Calculated properties

titanium(IV) oxide (P6422) was studied in AM05 (remark: doubtful), where its harmonic mean of the directional hole effective masses equals 1.657 m_0. Experiment gives TiO2 (anatase, I41/amd) a hole mass of 0.8 m_e.

Within GGA-PBE, Li2TaNbO6 (C2) (uniaxial [010] strain of +1%) is found to have a harmonic mean of the directional hole effective masses of 1.566 m_0, a strain energy Es of 0.462 meV per atom and a uniaxial stress (tension positive) of 1.565 GPa.

CdZnSn2O6 (R3) was studied in GGA-PBEsol, where its harmonic mean of the directional hole effective masses equals 2.537 m_0.

GeSi3O8 (Pmmm) was studied in GGA-PBE, where its harmonic mean of the directional hole effective masses equals 1.323 m_0.

Within GGA-PBE, Al3P2As (P3m1) is found to have a harmonic mean of the directional hole effective masses of 0.308 m_0, a VRH shear modulus G of 45.87 GPa, a modulus of elasticity (Hill average) of 114.6 GPa, a C11 of 145.6 GPa and a C12 of 45.99 GPa.

Within GGA-PBE, KLiTa2O6 (R3) is found to have a harmonic mean of the directional hole effective masses of 1.629 m_0.

ordered Hf0.25Zr0.75O2 (Amm2) (biaxially strained by -1.5% in the (001) plane) was studied in GGA-PBE (remark: doubtful), where its harmonic mean of the directional hole effective masses equals 1.262 m_0.

ordered Sc0.5In0.5N (P3m1) was studied in optB88-vdW (remark: doubtful), where its harmonic mean of the directional hole effective masses equals 0.534 m_0.

ScAlSi2O7 (C2) was studied in GLLB-SC (remark: doubtful), where its harmonic mean of the directional hole effective masses equals 2.847 m_0.

Within PBE+D3(BJ), ordered MoS0.25Se1.75 (Pm) (+3% biaxial strain in (001), no Poisson relaxation) is found to have a harmonic mean of the directional hole effective masses of 0.784 m_0.

B1 magnesium monoxide was studied in WC, where its harmonic mean of the directional hole effective masses equals 0.849 m_0.

YSc2Ga3N6 (Cm) was studied in GGA-PBEsol (remark: doubtful), where its harmonic mean of the directional hole effective masses equals 0.716 m_0.